DFT results

When the reaction Ru(chd)(CO)3 → Ru(chd)(CO)2* + CO* (Ru(chd)(CO)3 = tricarbonyl(1,3-cyclohexadiene)ruthenium) at a full inhibitor layer of acetylacetone (enol) (bound by Hacac → C5H7O2* + ½ H2; 2.7 per nm²), less one molecule per cell, on bare (111) face of copper (A = 1.48 nm², P = 10 Pa) is calculated with transition-state theory on r²SCAN+rVV10 (remark: not checked against measurements; the inhibitors move aside, over an unknown barrier; the product can fall back, so it assumes a further step that takes 1 s; with estimated vibrations), the base-10 logarithm of the per-site net rate in s⁻¹ at 150 °C, assuming no competing reactions is 2.5, the base-10 logarithm of the per-site net rate in s⁻¹ at 250 °C, assuming no competing reactions is 1.3 and the base-10 logarithm of the per-site net rate in s⁻¹ at 350 °C, assuming no competing reactions is -1.0.
We ran transition-state theory on r²SCAN+rVV10 on the reaction Hf(NMe2)4 → Hf(NMe2)3* + NMe2* (Hf(NMe2)4 = tetrakis(dimethylamido)hafnium) at a full inhibitor layer of butyltrihydroxysilane (bound by Si(nBu)(OH)3 → SiC4H11O3* + ½ H2; 5.4 per nm²) on bare (110) face of tungsten (A = 1.48 nm², P = 10 Pa) (remark: not checked against measurements; a surface atom is drawn up, over an unknown barrier; from a constrained structure, not a true saddle; its electronic state is in doubt; the final products' energy is unknown; with estimated vibrations) and found that its base-10 logarithm of the per-site net rate in s⁻¹ at 150 °C, assuming no competing reactions is -153.0, its base-10 logarithm of the per-site net rate in s⁻¹ at 250 °C, assuming no competing reactions is -125.1 and its base-10 logarithm of the per-site net rate in s⁻¹ at 350 °C, assuming no competing reactions is -106.1.
We ran transition-state theory on r²SCAN+rVV10 on the reaction O-H* + HfCl4 → O-HfCl3* + HCl at a full inhibitor layer of butanethiol (bound by BuSH + OH* → C4H9S* + H2O; 3.8 per nm²), less one molecule per cell, on hydroxylated monoclinic HfO2(-111) slab with a terminal OH density of 2.3 nm⁻² and a bridging OH density of 2.3 nm⁻² (A = 1.31 nm², P = 10 Pa) (remark: not checked against measurements; from a constrained structure, not a true saddle; with estimated vibrations) and found that its base-10 logarithm of the per-site net rate in s⁻¹ at 150 °C, assuming no competing reactions is 4.0, its base-10 logarithm of the per-site net rate in s⁻¹ at 250 °C, assuming no competing reactions is 4.1 and its base-10 logarithm of the per-site net rate in s⁻¹ at 350 °C, assuming no competing reactions is 4.1.
We ran transition-state theory on r²SCAN+rVV10 on the reaction [C5H7N2]* + Mo(CO)6 → [C5H7N2]Mo(CO)5* + CO at a full inhibitor layer of 1,3-dimethylimidazol-2-ylidene (bound by IMe → C5H7N2* + ½ H2; 3.4 per nm²) on clean (100)-oriented TiN surface (A = 1.78 nm², P = 10 Pa) (remark: not checked against measurements; from a constrained structure, not a true saddle; its electronic state is in doubt; the adsorbed precursor is ionized, so this holds only at about one per cell; the final products' energy is unknown; with estimated vibrations) and found that its base-10 logarithm of the per-site net rate in s⁻¹ at 150 °C, assuming no competing reactions is -31.9, its base-10 logarithm of the per-site net rate in s⁻¹ at 250 °C, assuming no competing reactions is -26.2 and its base-10 logarithm of the per-site net rate in s⁻¹ at 350 °C, assuming no competing reactions is -22.2.